First-principles data

Al3 N1 P2 in P3m1, P<sub>Al</sub><sup>0</sup> defect (site 2 of 6), 36-atom cell, from the pure elements
functional: rSCAN
formation energy: 2.54 eV

scandium lead bismuth oxide (ScPb<sub>2</sub>BiO<sub>6</sub>) in P2<sub>1</sub>/c, V<sub>Bi</sub><sup>0</sup> defect, 40-atom cell, from the pure elements
functional: HSE06
remark: doubtful: it includes the strain energy of another functional's geometry
formation energy: 5.86 eV

Sn5S6Se4 in P-3m1, neutral S vacancy (site 2 of 3), 45-atom cell, from the pure elements
functional: rVV10
formation energy: 1.23 eV

intermetallic TiTaNbRu<sub>3</sub> in P4mm, Ta<sub>Ru</sub><sup>0</sup> defect (next to 4 Nb, 5 Ru and 4 Ta), 24-atom cell, from the pure elements
functional: TM
remark: doubtful: it includes the strain energy of another functional's geometry
formation energy: 0.37 eV

lithium vanadium oxide (LiVO<sub>2</sub>) in I4<sub>1</sub>/amd, Li<sub>V</sub><sup>0</sup> defect, 32-atom cell, from the pure elements
functional: r²SCAN
remark: doubtful: the run may have ended in a false, metastable or unconverged electronic or spin state
formation energy: 0.45 eV

intermetallic PdAu in Pmma, V<sub>Au</sub><sup>0</sup> defect, 32-atom cell, Au-rich
functional: HSE06
remark: doubtful: it includes the strain energy of another functional's geometry
formation energy: 1.61 eV

rubidium potassium gold antimonide (RbKAuSb) in Ama2, H<sub>i</sub><sup>0</sup> defect, 32-atom cell, from the pure elements
functional: PET-OMat-S (machine-learned potential)
formation energy: 0.76 eV

intermetallic TiRuNiAl in F-43m, V<sub>Ni</sub><sup>0</sup> defect, 32-atom cell, from the pure elements
functional: HSE06
remark: doubtful: it includes the strain energy of another functional's geometry
formation energy: 1.18 eV

barium scandium zirconium oxide (Ba<sub>3</sub>ScZr<sub>2</sub>O<sub>9</sub>) in P-3m1, V<sub>O</sub><sup>0</sup> defect (next to 1 Sc and 1 Zr), 30-atom cell, from the pure elements
functional: r²SCAN
remark: doubtful: it includes the strain energy of another functional's geometry
formation energy: 0.33 eV

Sr2RuGa3 in P63/mmc, neutral Sr vacancy, 36-atom cell, from the pure elements
functional: optB88-vdW
remark: doubtful: it includes the strain energy of another functional's geometry
formation energy: 1.52 eV

intermetallic VWMoRu in F-43m, v<sub>W</sub><sup>0</sup> defect, 32-atom cell, from the pure elements
functional: HSE06
remark: doubtful: it includes the strain energy of another functional's geometry
formation energy: 1.17 eV

calcium iridium germanide (Ca<sub>3</sub>Ir<sub>4</sub>Ge<sub>4</sub>) in I-43m, V<sub>Ca</sub><sup>0</sup> defect, 33-atom cell, from the pure elements
functional: HSE06
remark: doubtful: it includes the strain energy of another functional's geometry
formation energy: 2.70 eV

cesium rubidium telluride (CsRbTe<sub>3</sub>) in Cc, Rb<sub>i</sub><sup>0</sup> defect, 30-atom cell, from the pure elements
functional: LDA
remark: doubtful: it includes the strain energy of another functional's geometry
formation energy: -0.40 eV

strontium ruthenium phosphide (SrRuP) in P4/nmm, V<sub>P</sub><sup>0</sup> defect, 24-atom cell, from the pure elements
functional: r2SCAN+rVV10
formation energy: 5.13 eV

intermetallic Ca<sub>2</sub>YAl<sub>9</sub> in R-3m, V<sub>Al</sub><sup>0</sup> defect (site 1 of 3), 48-atom cell, from the pure elements
functional: LDA
remark: doubtful: it includes the strain energy of another functional's geometry
formation energy: 1.47 eV

In5 P2 Sb3 in Cm, Sb<sub>In</sub><sup>0</sup> defect (site 3 of 5), 40-atom cell, from the pure elements
functional: GGA-PBEsol
formation energy: 1.34 eV

Al2 As1 Ga2 P3 in Pm, V<sub>Al</sub><sup>0</sup> defect (next to 2 As and 2 P), 32-atom cell, from the pure elements
functional: PET-OMat-S (machine-learned potential)
formation energy: 4.15 eV

intermetallic PtCu<sub>6</sub> in I4/mmm, C<sub>i</sub><sup>0</sup> defect, 35-atom cell, Pt-rich
functional: r²SCAN
formation energy: 2.02 eV

iron gallium germanide (Fe<sub>6</sub>GaGe) in P-6m2, V<sub>Fe</sub><sup>0</sup> defect (site 1 of 2), 24-atom cell, from the pure elements
functional: MACE-MPA-0 (machine-learned potential)
formation energy: 1.04 eV

C2 Ge5 Si9 in Pm, Si<sub>Ge</sub><sup>0</sup> defect (next to 2 Ge and 2 Si), 32-atom cell, from the pure elements
functional: LDA
remark: doubtful: it includes the strain energy of another functional's geometry
formation energy: -0.09 eV

barium magnesium iron oxide (Ba<sub>3</sub>MgFe<sub>2</sub>O<sub>9</sub>) in P-3m1, V<sub>Ba</sub><sup>0</sup> defect (site 2 of 2), 30-atom cell, from the pure elements
functional: GGA-PBEsol
formation energy: 9.02 eV

zirconium ruthenium germanide (Zr<sub>2</sub>RuGe<sub>2</sub>) in P4/mbm, Zr<sub>Ru</sub><sup>0</sup> defect, 30-atom cell, from the pure elements
functional: r2SCAN+rVV10
formation energy: 1.77 eV

nickel boride (Ni<sub>2</sub>B) in Fm-3m, V<sub>B</sub><sup>0</sup> defect, 24-atom cell, B-rich
functional: SCAN
remark: doubtful: it includes the strain energy of another functional's geometry
formation energy: 2.61 eV

chromium titanium oxide (Cr<sub>2</sub>TiO<sub>4</sub>) in Fddd, O<sub>i</sub><sup>0</sup> defect, 28-atom cell, from the pure elements
functional: GGA-PBEsol
formation energy: -2.77 eV